{"formula": "CsCaSbCl₆", "sg": "P312", "xc": "DFT (LDA)", "remark": "doubtful: it relaxed to a cell whose proportions differ from the given one's by over 8%", "calculated E_gap [eV]": 3.0}
{"formula": "CaCN2", "sg": "P63/mmc", "xc": "PET-MAD-S 1.6 (machine-learned potential)", "c44 [GPa]": 13.97, "Poisson's ratio (Voigt–Reuss–Hill average)": 0.335}